DFT results

We ran r2SCAN meta-GGA on ordered Ta₀.₅Nb₀.₅N (Imm2) (remark: doubtful: it includes the strain energy of another functional's geometry) and found that its E_form is -1.25 eV per atom. We ran DFT (PBEsol) on ZrSi₂GeO₈ (P1̄) and found that its bulk elastic modulus is 249 GPa.